First-principles data

HNSr(010) surface (Pnma), 9.7 Å film
functional: SG4
remark: doubtful: it includes the strain energy of another functional's geometry
surface energy: 0.8 J/m²